Relaxed structures from a DFT study of a free-standing (101) film of 5 cation layers cut from tetragonal (P42/nmc) Hf0.5Zr0.5O2; indexed on a 3.6 × 3.6 × 5.2 Å cell, Hf and Zr in alternate planes, at +3% biaxial strain, bare

They can include metastable forms, forms that only their symmetry keeps from distorting, and reference structures, such as a clean host or a free molecule. Many lattices were held, and may come from another functional. Learned potentials proposed many of the starting structures, and made any amorphous part.

A film (10 Hf, 40 O and 10 Zr atoms), relaxed in r2SCAN+rVV10:
60
Lattice="7.3742 0 0 3.6871 6.486 0 0 0 27.4" pbc="T T F"
O 4.22 6.424 7.015
O 9.169 4.173 7.273
O 3.736 0.194 7.416
O 5.498 3.681 7.448
Hf 7.323 4.66 7.917
Hf 3.598 4.767 8.024
Zr 1.77 1.086 8.104
Zr 5.308 1.616 8.189
O 7.365 2.207 8.557
O 3.461 2.467 8.598
O 9.645 6.236 8.933
O 5.602 5.798 9.034
O 7.731 4.44 9.846
O 3.662 4.51 10.147
O 1.763 1.598 10.333
O 5.392 1.947 10.251
Hf 3.479 2.599 10.82
Hf 7.318 2.639 10.767
Zr 9.234 5.717 10.882
Zr 5.4 5.892 11.054
O 3.717 0.131 11.415
O 7.275 0.279 11.474
O 5.783 4.025 11.733
O 9.189 3.792 11.75
O 7.258 2.376 12.847
O 3.743 2.365 12.854
O 9.285 6.032 13.184
O 5.518 6.346 13.187
Hf 3.802 0.438 13.606
Hf 7.364 0.573 13.743
Zr 5.635 3.58 13.747
Zr 9.237 3.781 13.836
O 7.372 4.644 14.195
O 3.813 4.549 14.268
O 5.498 1.697 14.62
O 1.579 1.983 14.716
O 3.437 0.282 15.62
O 7.289 0.274 15.832
O 5.706 3.897 16.004
O 9.247 4.373 15.963
Hf 3.869 4.81 16.402
Zr 1.975 1.44 16.649
Hf 7.423 4.978 16.599
Zr 5.646 1.701 16.738
O 3.703 2.613 17.024
O 7.57 2.453 17.241
O 5.496 6.013 17.459
O 8.687 6.469 17.627
O 3.28 4.807 18.337
O 7.28 4.607 18.663
O 2.087 1.729 18.842
O 5.553 2.318 18.84
Hf 7.624 2.609 19.289
Hf 3.686 3.122 19.282
Zr 9.085 5.848 19.542
Zr 5.606 6.008 19.558
O 7.319 0.572 19.895
O 9.171 3.853 20.231
O 3.72 0.136 20.34
O 4.872 4.379 20.385
